Simulation summary

Ca₃SeTe₂ (No. 71) / r2SCAN+rVV10+SOC / computed E_g^dir: 2.376 eV
Hf₄CN₃ (No. 139) / PET-OMat-S (machine-learned potential) / lowest optical-branch frequency at the BZ center (negative for an imaginary mode): 116.5 cm^-1
dititanium carbide (Ti₂C) (No. 136) / r²SCAN / near-Fermi-level density of states (DOS, window half-width ≈ 0.2 eV): 0.610 states/eV per atom / ħω_p (directional average): 3.937 eV / ħω_p,ab: 3.664 eV / bare c-axis plasma frequency ω_p,c: 4.431 eV / orientation-averaged ρλ product: 11.39 10⁻¹⁶ Ω m² / ab-plane ρ × λ: 13.32 10⁻¹⁶ Ω m²
Cs2AuAs (Cmcm) / GGA-PBEsol / effective mass of electrons: 0.38 m_e
In₂Ga₂N₃Sb (No. 160) / vdW-DF-C09 / volume: 17.7 Å^3/atom
In₂PBi (No. 122) / HSE / volume: 31.3 Å^3/atom
TiMn₃Au₈ (No. 71) / r²SCAN / volume: 16.8 Å^3/atom
3R-tungsten disulfide (No. 160), [112̄0]–[0001] shear strain: +4.5% / rVV10 / computed E_g: 0.95 eV [expt.: unstrained WS2 (3R, R3m): optical gap 2.07 eV]